Calculated properties

## CrVF5 (space group C2/c)
r2SCAN+U results
transport spin polarization for the optimal current direction: 0.0 %
largest altermagnetic band splitting: 0.00 eV
mean altermagnetic band splitting: 0.000 eV
altermagnetic (AM) stabilisation energy ΔE = min(E_non-AM) − min(E_AM): -6.4 meV per magnetic atom

## Rb2PaWO6 (space group I4/mmm)
r2SCAN+U results
density ρ: 7.63 g/cm³
E_hull (compound itself excluded from the hull): 52 meV/atom

## Ba2LuWO6 (space group Fm-3m)
hybrid DFT (HSE06) results
computed band-gap energy: 0.47 eV

## Rb5Tl2In2I9 (space group Immm)
DFT (r2SCAN) results
heat of formation: -1.23 eV/atom

## PH5F4 (space group Cm)
r2SCAN+D4 results
heat of formation: -1.34 eV/atom

## MgRh2Zn (space group Fm-3m)
DFT (r2SCAN) results
density ρ: 8.80 g/cm³
atomisation energy per atom: 3.97 eV/atom
DOS(E_F): 0.478 per eV per atom

## BaCr(BO3)(CO3) (space group R3c)
DFT (PBE) results
mean atomic volume: 12.4 Å³ per atom

## LiMoTeS (space group F-43m)
DFT (r2SCAN) results
density ρ: 5.85 g/cm³
E_hull (compound itself excluded from the hull): 77 meV/atom
atomisation energy per atom: 3.93 eV/atom